First-principles data

A surface O atom (bonded to Si, and to La of the adsorbate; level with the adsorbate-free surface's top heavy atom) beside the adsorbed product of the step La-O-H* + HfCl4 → La-O-HfCl3* + HCl (earlier: LaCp3 binds at O-H and loses Cp as CpH, then H2O replaces the grafted group's Cp with OH, releasing CpH (twice)) on OH-terminated α-cristobalite SiO₂(101) bearing 4.9 single Si–OH groups per square nanometer (adsorbate coverage of 0.61 per nm²) was studied in PBEsol ΔSCF on r²SCAN+rVV10 geometries (remark: its lab check passed, but had no case like this; the product may have lower forms), where its BE(O 1s) relative to E_vac of the surface prior to adsorption (single-line experimental calibration) equals 535.99 eV and its O 1s relative binding energy (substrate line set to zero) equals -1.95 eV.